DFT results

Calculations on Mg2Cd2CaZnO6 [Cm] with SevenNet-0 (machine-learned potential) (remark: doubtful: the cell and its end members may not have kept one structure) yield a mixing enthalpy with respect to Cm MgCdZnO3 and Cm MgCdCaO3 of 10.93 meV/atom.